Simulation summary

- ordered In0.25Al0.75P [P-43m], N_i, ordered alloy: DD-RSH-CAM shortest N–P bond length, q = +2 1.65 Å, shortest N–P bond length, q = +1 1.74 Å, shortest N–P bond length, q = 0 1.66 Å, shortest N–P bond length, q = -1 1.71 Å